Calculated properties

Au3Ag8 (100) surface (No. 12), 13.1 Å thick film by DFT-r2SCAN -> calculated bandgap 0.00 eV
Ca3Mg2Zn2, slab model of the (100) surface, ≈11-Å-thick layer with the outermost Mg substituted by In, indices in the ordered crystal's lattice basis by DFT-PBEsol -> vacuum work function 3.50 eV
ZrPd2In (Fm-3m), (110) surface, 4.6 Å film by DFT (LDA) -> vacuum work function 4.23 eV
In2Al3P5 (No. 8) by DD-PBE0 -> calculated largest gap near EF 2.009 eV, calculated ε(lowest unoccupied) − ε(highest occupied) 2.009 eV